| Crystal | Case | Theory | Remark | Result |
|---|---|---|---|---|
| short-circuited SrMoO3(001)/wurtzite AlN(0001)/SrMoO3(001) capacitor with MoO2-terminated electrodes | 8 cation planes thick, cubic perovskite SrMoO3 strained to fit the film, single domain, at the interface that the polarization points toward | r2SCAN+rVV10 | not checked against measurements; an electrode reconstructed; an interface reacted | areal density of contacts between aluminum in the film and oxygen in the electrode 9.3 per nm²; min. contact length (film Al to electrode O) 1.72 Å; mean contact distance d(Al_film–O_electrode) 1.82 Å; areal density of contacts between aluminum in the film and molybdenum in the electrode 14.7 per nm²; min. contact length (film Al to electrode Mo) 2.63 Å; mean contact distance d(Al_film–Mo_electrode) 3.03 Å |
| short-circuited SrRuO3(001)/wurtzite AlN(0001)/SrRuO3(001) capacitor with RuO2-terminated electrodes | 8 cation planes thick, cubic perovskite SrRuO3 strained to fit the film, single domain, at the interface that the polarization points toward | r2SCAN+rVV10 | not checked against measurements; an electrode reconstructed; an interface reacted | areal density of contacts between aluminum in the film and oxygen in the electrode 12.0 per nm²; min. contact length (film Al to electrode O) 1.78 Å; mean contact distance d(Al_film–O_electrode) 1.80 Å; areal density of contacts between nitrogen in the film and ruthenium in the electrode 4.0 per nm²; min. contact length (film N to electrode Ru) 2.44 Å; mean contact distance d(N_film–Ru_electrode) 2.47 Å |